When a Sb atom occupying a Te lattice site (site 6 of 7) in Mg2Cd5Te7 (R3m) (1 in 21) is calculated with vdW-DF-cx (remark: doubtful: the moment doesn't fit the electron count, so bands are partly filled on this k-mesh), the M_tot per cell is 0.554 μ_B and the maximum local spin moment is 0.169 μ_B.
When Y2Sc2CdIn11 (Cm) (close pair) is calculated with HSE06, the density of states within about 0.4 eV of the Fermi energy is 0.365 states/eV per atom.